Computed values

DFT-r2SCAN run on Zn3Be2S3Te2 [R3m], shear strain of +5.4% between the [0001] and [1-100] directions finished: theoretical electronic band gap = 1.10 eV
DFT-PBEsol run on Co2Ni2GeSi [P4mm] finished: V/N = 11.3 Å³ per atom
DFT-PBEsol run on MnCrMo2 [Fm-3m] finished: elastic stiffness constant C44 = 95.64 GPa, Hill-averaged Poisson ratio = 0.333, speed of sound (longitudinal, polycrystalline) = 6.694 km/s, S-wave velocity of the polycrystalline material = 3.351 km/s, elastic Debye temperature θD = 475.0 K
PBEsol+DMFT run on MnCr2PbSe6 [R3] finished: theoretical electronic band gap = 0.00 eV